DFT results

| formula | space group | method | result |
|---|---|---|---|
| vanadium dioxyfluoride | P3_1 | DFT (r2SCAN) | in-plane (ab) electron effective mass 3.8 m0; me* along c 11 m0 |
| LaZrZn17 | R3m | DFT (r2SCAN) | incompressibility 99 GPa |
| K2Cu2HfTe4 | C222 | r²SCAN+rVV10 | EFG Vzz (K) -0.43 ×10²¹ V/m²; quadrupole asymmetry parameter for potassium 0.18; magnitude of e²qQ/h at the K site 0.632 MHz; max. NQR freq. (K) 0.318 MHz; EFG Vzz (Hf) 5.80 ×10²¹ V/m²; quadrupole asymmetry parameter for hafnium 0.01 |
| IrSb2 | Pnnm | DFT (r2SCAN) | 11 component of the elastic stiffness tensor in Voigt notation 191 GPa; 12 component of the elastic stiffness tensor in Voigt notation 84.6 GPa; 13 component of the elastic stiffness tensor in Voigt notation 130 GPa; 22 component of the elastic stiffness tensor in Voigt notation 292 GPa; 23 component of the elastic stiffness tensor in Voigt notation 59.4 GPa; 33 component of the elastic stiffness tensor in Voigt notation 146 GPa |
| Rb2Pu2F7 | Cmmm | DFT (r2SCAN) | saturation magnetization 0.59 T; DOS spin polarization at EF 97 % |
| MgAg3Au2 | Cmmm | DFT (r2SCAN) | EFG Vzz (Mg) 0.44 ×10²¹ V/m²; quadrupole asymmetry parameter for magnesium 0.55; magnitude of e²qQ/h at the Mg site 2.13 MHz; max. NQR freq. (Mg) 0.608 MHz |
| Rb2OsBrCl6 | P-1 | r²SCAN+rVV10 | hole effective mass along [01−1] 1.9 m0; m* of holes at 5° from the normal to (100) 39 m0 |
| W3GaAl3Ge2 | C2 | DFT (r2SCAN) | 44 component of the elastic stiffness tensor in Voigt notation 78.1 GPa; 55 component of the elastic stiffness tensor in Voigt notation 89.0 GPa; 66 component of the elastic stiffness tensor in Voigt notation 134 GPa; 15 component of the elastic stiffness tensor in Voigt notation 1.2 GPa; 25 component of the elastic stiffness tensor in Voigt notation 2.8 GPa; 35 component of the elastic stiffness tensor in Voigt notation 7.6 GPa |
| La4RhSi | C2/c | DFT (r2SCAN) | mean atomic volume 29.0 Å³ per atom |
| manganese(II) nitride | R-3c | DFT (r2SCAN) | incompressibility 107 GPa |
| SrPuN2 | P6_3/mmc | r²SCAN shifted to the HSE06 gap | static index of refraction (electronic only) 3.05; electronic contribution to the dielectric constant 9.31; index of refraction at 589 nm 3.63; birefringence in the long-wavelength limit 0.047; Δn(589 nm) 1.567; direct absorption edge (α = 1 μm⁻¹) 1.19 eV |
| LaNi8P2 | C2/m | DFT (r2SCAN) | interband ε2 at 0.5 eV 82; interband ε2 at 0.75 eV 56; interband ε2 at 1 eV 44; interband ε2 at 1.25 eV 35; interband ε2 at 1.5 eV 28; interband ε2 at 2 eV 19 |
| PbTiO4 | I4_1md | r²SCAN shifted to the HSE06 gap | static index of refraction (electronic only) 2.40; electronic contribution to the dielectric constant 5.77; index of refraction at 589 nm 2.54; birefringence in the long-wavelength limit 0.203; Δn(589 nm) 0.218; direct absorption edge (α = 1 μm⁻¹) 3.05 eV |
| La7RhCl12 | R-3 | r²SCAN+rVV10 | avg. Bader charge (La) 1.71 e; avg. Bader charge (Rh) -2.59 e; avg. Bader charge (Cl) -0.78 e |
| Zn3Ta14S24 | P1 | DFT (r2SCAN) | E_form -1.18 eV atom⁻¹ |
| V3Ir5 | Cmmm | DFT (r2SCAN) | 44 component of the elastic stiffness tensor in Voigt notation 261 GPa; 55 component of the elastic stiffness tensor in Voigt notation 210 GPa; 66 component of the elastic stiffness tensor in Voigt notation 214 GPa |